Task: estimate the PET-MAD-S 1.6 (machine-learned potential) result for Cd2HgSe2Te (P3m1).
Answer: elastic constant C44 12.46 GPa, Poisson's ratio (Hill average) 0.352, longitudinal speed of sound in a polycrystal 3.145 km/s, transverse speed of sound in a polycrystal 1.503 km/s and elastic Debye temperature 160.1 K

Task: estimate the SOGGA result for Hg2Mg4SeTe5 (P3m1).
Answer: elastic constant C44 9.32 GPa, Poisson's ratio (Hill average) 0.375, longitudinal speed of sound in a polycrystal 3.240 km/s, transverse speed of sound in a polycrystal 1.449 km/s and elastic Debye temperature 152.6 K

Q: What does PET-MAD-S 1.6 (machine-learned potential) give for Cs₄SnPb₃Sb₄ (P3m1, no. 156)?
A: The elastic constant C44 is 14.47 GPa, the highest zone-centre vibration of the computed cell is 145.2 cm⁻¹, the energy of mixing from CsSnSb and CsPbSb in the P3m1 structure is 0.807 meV/atom, the Poisson's ratio (Hill average) is 0.268, the longitudinal speed of sound in a polycrystal is 2.476 km/s and the transverse speed of sound in a polycrystal is 1.394 km/s.

Task: estimate the PET-OMat-S (machine-learned potential) result for B₇N₆As (R3m, no. 160) (remark: doubtful: the cell is unstable against strain in DFT).
Answer: elastic constant C44 9.47 GPa and Poisson's ratio (Hill average) 0.257

Q: What does GFN1-xTB (tight binding) give for InGa₄P₅ (R3m, no. 160)?
A: The elastic constant C44 is 32.92 GPa, the Poisson's ratio (Hill average) is 0.276, the Vickers hardness (empirical estimate) is 5.612 GPa, the longitudinal speed of sound in a polycrystal is 5.509 km/s, the transverse speed of sound in a polycrystal is 3.063 km/s and the elastic Debye temperature is 357.1 K.

Task: estimate the PET-OMat-S (machine-learned potential) result for Cd₄HgSSe₄ (R3m, no. 160).
Answer: elastic constant C44 13.23 GPa, Poisson's ratio (Hill average) 0.348, longitudinal speed of sound in a polycrystal 3.403 km/s, transverse speed of sound in a polycrystal 1.644 km/s and elastic Debye temperature 178.4 K

Task: estimate the MACE-MPA-0 (machine-learned potential) result for Pb₃MgS₂Se₂ (R-3m, no. 166).
Answer: elastic constant C44 34.61 GPa, Poisson's ratio (Hill average) 0.314, longitudinal speed of sound in a polycrystal 3.377 km/s, transverse speed of sound in a polycrystal 1.757 km/s and elastic Debye temperature 197.2 K

Q: What does PET-MAD-S 1.6 (machine-learned potential) give for In2Ga3N4Sb (R3m)?
A: The elastic constant C44 is 8.82 GPa and the Poisson's ratio (Hill average) is 0.337.

Q: What does DFT (PBEsol) give for In2Ga3N3As2 (R3m)?
A: The elastic constant C44 is 29.07 GPa, the Poisson's ratio (Hill average) is 0.314, the Vickers hardness (empirical estimate) is 6.192 GPa, the longitudinal speed of sound in a polycrystal is 4.972 km/s, the transverse speed of sound in a polycrystal is 2.592 km/s and the elastic Debye temperature is 334.8 K.

When V2C (phase not stated) is measured, the Debye temperature is 490 K (calorimetric, low-temperature specific heat).
Task: estimate the PET-OMat-S (machine-learned potential) result for epsilon-Fe2N-type divanadium carbide.
Answer: elastic constant C44 114.8 GPa, Poisson's ratio (Hill average) 0.304, longitudinal speed of sound in a polycrystal 8.150 km/s, transverse speed of sound in a polycrystal 4.325 km/s and elastic Debye temperature 647.3 K

Task: estimate the PET-OMat-S (machine-learned potential) result for Mn₂InAl (P4/mmm, no. 123).
Answer: elastic constant C44 76.49 GPa, Poisson's ratio (Hill average) 0.216, longitudinal speed of sound in a polycrystal 5.103 km/s, transverse speed of sound in a polycrystal 3.070 km/s and elastic Debye temperature 408.9 K

Q: What does DFT (PBEsol) give for Zr₂Ni₂GaSb (I-42d, no. 122)?
A: The elastic constant C44 is 74.95 GPa, the Poisson's ratio (Hill average) is 0.259, the longitudinal speed of sound in a polycrystal is 5.647 km/s, the transverse speed of sound in a polycrystal is 3.222 km/s and the elastic Debye temperature is 409.6 K.